First-principles data

| Crystal | Case | Method | Remark | Result |
|---|---|---|---|---|
| the reaction AlH2(iPr-amd)* → AlH2* + iPr-amd* on Al/Cu-terminated θ-CuAl2(101) | iPr-amd: N,N'-diisopropylacetamidinate | optB88-vdW//rev-vdW-DF2 | the same calculation in rev-vdW-DF2 missed its lab check | activation energy from the adsorbed reactant 0.98 eV; apparent activation barrier, referenced to the gas-phase reactant -0.40 eV |
| chd(ads) → cyclo[CH2CHCHCHCHCH](ads) + H(ads) on PF3-precovered Rh(111) (3.0 PF3 per nm²) | 1.01 nm² cell, chd: 1,3-cyclohexadiene | r2SCAN+rVV10//rev-vdW-DF2 | the same calculation in rev-vdW-DF2 missed its lab check on clean surfaces' barriers; the saddle is mainly another motion than the bond's breaking; the slab's lower magnetic state isn't used | activation energy from the adsorbed reactant 0.36 eV |
| reaction Ta((CH3)3CN)(N(CH3)2)3* → Ta(N(CH3)2)3* + (CH3)3CN* on N-terminated ε-TaN(10-11) | - | rev-vdW-DF2 | this method missed its lab check; a much lower path may exist | activation energy from the adsorbed reactant 1.14 eV; apparent activation barrier, referenced to the gas-phase reactant -2.89 eV |
| the reaction MoOF4* → MoF4* + O* on Mo(110) precovered with 10.7 O per nm² | 1.12 nm² cell | rev-vdW-DF2 | this method missed its lab check on clean surfaces' barriers; the layer rearranges into a higher form than its reference, and a lower one may exist; an adsorbed state may be short-lived; the layer has a lower arrangement that the search missed | activation energy from the adsorbed reactant 0.84 eV |
| the reaction SiI2OH* → SiIOH* + I* on Si-terminated hexagonal MoSi2(10-11) | - | rev-vdW-DF2 | this method missed its lab check; the barrier may be too low, as DFT didn't follow the whole path | activation energy from the adsorbed reactant 0.13 eV |
| the reaction Ru(CH3)Cp(CO)2* → RuCp(CO)2* + CH3* on Ru(0001) precovered with 7.5 NH per nm² | 1.59 nm² cell | RPBE//rev-vdW-DF2 | the layer has a lower arrangement that the search missed; the reactant is unbound in this method, so this means little | activation energy from the adsorbed reactant 1.02 eV |
| dissociation of adsorbed Al(C2H5)3 into adsorbed Al(C2H5)2 and C2H5 on Al-terminated RuAl(100) with 5.6 preadsorbed Cl atoms per nm² | 1.07 nm² cell | r2SCAN+rVV10//rev-vdW-DF2 | the same calculation in rev-vdW-DF2 missed its lab check on clean surfaces' barriers; the search may have missed a lower arrangement of the layer | activation energy from the adsorbed reactant 0.40 eV |
| reaction CH4* → CH3* + H* on Si-terminated C54-TiSi2(111) precovered with 10.3 CH3 per nm² | 1.36 nm² cell | r2SCAN+rVV10//rev-vdW-DF2 | the same calculation in rev-vdW-DF2 missed its lab check on clean surfaces' barriers; the surface itself rearranges; the layer rearranges into a lower form than its reference; the layer has a lower arrangement that the search missed; the barrier may be too high, as the path starts above the reactants' lowest state; counts from the reactant's rearranged layer; the top may be too high, as its layer is in a higher form than the reactant's; may include a further rebuilding of the surface | activation energy from the adsorbed reactant 3.34 eV |
| dissociation of adsorbed CH3CCHC(CH2)O into adsorbed CH2C(O)CHC and CH3 on the Al-terminated Ni2Al3(10-11) surface | - | RPBE//rev-vdW-DF2 | - | activation energy from the adsorbed reactant 1.00 eV |
| CH3CH2OH* → CH3CH2O* + H* on Ir(111) precovered with 7.8 CO/nm² | 1.03 nm² cell | r2SCAN+rVV10//rev-vdW-DF2 | the same calculation in rev-vdW-DF2 missed its lab check on clean surfaces' barriers; the layer rearranges into a higher form than its reference, and a lower one may exist | activation energy from the adsorbed reactant 0.80 eV; activation energy of the reverse reaction from the separately adsorbed products 0.64 eV; change in transition-state energy from the clean surface, with both energies relative to the gas 0.22 eV |
| reaction AlCpCl2* → AlCl2* + (Cp)* on Al-terminated D023-ZrAl3(110) | - | r2SCAN+rVV10//rev-vdW-DF2 | the same calculation in rev-vdW-DF2 missed its lab check | activation energy from the adsorbed reactant 0.36 eV; apparent activation barrier, referenced to the gas-phase reactant -1.95 eV |
| the reaction SiH3N(CH3)2* → SiH2N(CH3)2* + H* on Ni/Si-terminated NiSi(111) precovered with 7.8 Ni per nm² | 1.16 nm² cell | RPBE//rev-vdW-DF2 | an adsorbed state may be short-lived; it may split as it lands | activation energy from the adsorbed reactant 0.02 eV |
| splitting of surface-bound Al(N(CH3)2)F into adsorbed Al(N(CH3)2) and one fluorine adatom on a NiAl(100) slab terminated by aluminum | - | rev-vdW-DF2 | this method missed its lab check | activation energy from the adsorbed reactant 0.55 eV |
| the reaction SiH4* → SiH3* + H* on Si-terminated Mo3Si(110) precovered with 3.0 CO per nm² | 1.35 nm² cell | r2SCAN+rVV10//rev-vdW-DF2 | the same calculation in rev-vdW-DF2 missed its lab check on clean surfaces' barriers | activation energy from the adsorbed reactant 0.22 eV; activation energy of the reverse reaction from the separately adsorbed products 0.16 eV; apparent activation barrier, referenced to the gas-phase reactant -1.29 eV; change in transition-state energy from the clean surface, with both energies relative to the gas -0.01 eV |
| H elimination from adsorbed cyclo[CH2CH2CH2CH2CH2] to adsorbed cyclo[CH2CH2CH2CH2CH] plus adsorbed H on the Si-terminated Mo5Si3(110) surface | - | rev-vdW-DF2 | this method missed its lab check | activation energy from the adsorbed reactant 1.01 eV; apparent activation barrier, referenced to the gas-phase reactant 0.55 eV |
| H elimination from adsorbed SiH2I2 to adsorbed SiHI2 on Si-terminated IrSi(011) (lattice axes b < a < c) carrying 5.1 F/nm² | 1.57 nm² cell | rev-vdW-DF2 | this method missed its lab check on clean surfaces' barriers; it may split as it lands; the saddle is mainly another motion than the bond's breaking | activation energy from the adsorbed reactant 0.10 eV |
| the reaction NH2* → NH* + H* on Sc/Si-terminated ScSi(010) (axes c < a < b) | - | rev-vdW-DF2 | this method missed its lab check | activation energy from the adsorbed reactant 1.95 eV |
| reaction CH3CH(CH3)CH3* → CH3CH(CH2)CH3* + H* on Al-terminated γ-TiAl(110) precovered with 4.4 Al(CH3) per nm² | 1.37 nm² cell | r2SCAN+rVV10//rev-vdW-DF2 | the same calculation in rev-vdW-DF2 missed its lab check on clean surfaces' barriers; the slab's lower magnetic state isn't used | activation energy from the adsorbed reactant 1.85 eV; activation energy of the reverse reaction from the separately adsorbed products 0.90 eV; apparent activation barrier, referenced to the gas-phase reactant 1.54 eV; change in transition-state energy from the clean surface, with both energies relative to the gas 0.27 eV |
| dissociation of adsorbed SiH3N(CH3)2 into adsorbed N(CH3)2 and SiH3 on Si-terminated NbSi2(10-12) with 16.9 preadsorbed Nb atoms per nm² | 1.53 nm² cell | rev-vdW-DF2 | this method missed its lab check on clean surfaces' barriers; the surface itself rearranges; the layer rearranges into a lower form than its reference; an adsorbed state may be short-lived; it may split as it lands; counts from the reactant's rearranged layer; the layer is metastable; only an estimate, as no saddle converged | activation energy from the adsorbed reactant 0.11 eV |
| reaction Hf(NH2)CpCl* → Hf(NH2)(Cp)* + Cl* on Hf/N-terminated HfN(100) | - | rev-vdW-DF2 | this method missed its lab check | activation energy from the adsorbed reactant 0.47 eV |
| SiCl2F2* → SiCl2F* + F* on Co/Si-terminated CoSi2(110) | - | RPBE//rev-vdW-DF2 | DFT didn't follow the whole path; the reactant is unbound in this method, so this means little | activation energy from the adsorbed reactant 1.30 eV |